Calculated properties

clean Mo(110), surface Mo atom (bonded to 10 Mo, and to O of the adsorbate; 0.2 Å above the adsorbate-free surface's top heavy atom; one of 2 alike) beside intact adsorbed Mo(CO)6, adsorbate coverage of 0.89 per nm² by r2SCAN+rVV10 (remark: partly dissociated, with a bond stretched by over 18%) → shortest Mo–Mo bond length 2.61 Å, max. Mo-Mo bond distance 3.19 Å, Mo(surface)-O(adsorbate) bond distance 2.35 Å